When the reaction Zr(THF)2* + 4 F* → Zr vacancy + ZrF4(THF)2(g) at a top Zr atom (originally bonded to 6 F; already out on the surface, 6.4 Å from its lattice site) on fluorinated monoclinic ZrO2(-111), with 18.0 F per nm² (in a rebuilt form of the surface, 1.33 nm² cell) is calculated with RPBE//r2SCAN+rVV10 (remark: not checked against measurements; the last uptake includes an O atom's return to its site; the surface has many rebuilt forms, and lower ones may exist; the surface is metastable, as it has a lower form), the energy required for desorption of the etch product is 0.57 eV.

When the reaction Zr(hfac)4* → Zr vacancy + Zr(hfac)4(g) at a top Zr atom (originally bonded to 6 F) on non-crystalline ZrF4 (A = 1.39 nm² per surface cell) is calculated with ωB97M-V//r2SCAN+rVV10 (remark: not checked against measurements; a state may be metastable; crowded by its periodic images; one site of one small amorphous model), the energy required for desorption of the etch product is 1.68 eV.

We ran ωB97M-V//r2SCAN+rVV10 on the reaction Ga(SCH3)* + 2 F* → Ga vacancy + GaF2(SCH3)(g) at a top Ga atom (originally bonded to 5 F) on fivefold site of GaF3(01-12) (A = 2.01 nm² per surface cell) (remark: not checked against measurements) and found that its energy required for desorption of the etch product is 4.51 eV.

When the reaction Al(Me2amd)* + 2 F* → Al vacancy + AlF2(Me2amd)(g) (Me2amd = N,N'-dimethylacetamidinate) at a top Al atom (originally bonded to 6 F) on six-coordinate site of α-AlF3(01-12) (A = 1.92 nm² per surface cell) is calculated with HSE06-D3(BJ)//r2SCAN+rVV10 (remark: not checked against measurements), the energy required for desorption of the etch product is 5.74 eV.

We ran r2SCAN+rVV10 on the reaction Hf(OiPr)3* + F* → Hf vacancy + HfF(OiPr)3(g) at a top Hf atom (originally bonded to 6 F) on (100) HfF4 (A = 1.52 nm² per surface cell) (remark: not checked against measurements; a state may be metastable) and found that its energy required for desorption of the etch product is 4.21 eV.